## amorphous Al2O3 between W(110) electrodes with 6.2 more O per nm², W atom (bonded to 1 O at 2.14 Å and 8 W at 2.63 to 3.12 Å; in the electrode's outer plane) in a stack
PBEsol ΔSCF on r2SCAN geometries results
remark: atoms' shifts narrowly missed their lab check; one small model of the interface; the stack has a lower, rebuilt form
binding energy of the tungsten 4f7/2 core level from the Fermi energy, calibrated using one experimental line: 31.19 eV
EB(W 4f) − mean EB(W 4f, electrode interior): 0.03 eV
W 4f BE shift due to initial-state effects, relative to the average BE inside the electrode: 0.15 eV
W 4f final-state shift (screening part only) relative to the electrode-interior mean: -0.12 eV

## low-density amorphous InGaZnO4 (5.53 g/cm³), O atom (bonded to 2 In and 2 Zn at 1.93 to 2.43 Å), defect-free, quenched sample 1
r²SCAN results
remark: such values missed their lab check; a learned potential made the glass
¹⁷O QCC (C_Q): 1.82 MHz
electric field gradient asymmetry parameter: 0.23

## gaseous MoCl5(SMe)⁺, doublet, rearranged, cation of: pentachloro(methanethiolato)molybdenum
ωB97X-D3(BJ) results
net Hirshfeld charge on the Mo atom: 0.63 e
Hirshfeld q_min(Cl): -0.09 e
maximum Hirshfeld partial charge among the Cl atoms: 0.14 e
Hirshfeld spin density on Mo: 0.79
lowest Hirshfeld spin population on a single Cl atom: -0.01
highest Hirshfeld atomic spin density on any Cl atom: 0.08

## 4H-silicon carbide [P63mc], C self-interstitial next to P incorporated on the Si sublattice, 4H polytype, charge +1, spin 1, on the hexagonal site of Si, about Cs symmetry, nucleus: C with 4 Si at 1.85 to 1.89 Å, 2.73 Å from the atom with the most spin, mean of 2 alike
DD-PBE0 on HSE06 geometries results
¹³C isotropic hyperfine parameter a_iso: 15.3 MHz
axial component b of the carbon-13 hyperfine tensor (A∥ = a + 2b): 2.01 MHz
net spin within the atom's Voronoi cell: 0.039 electrons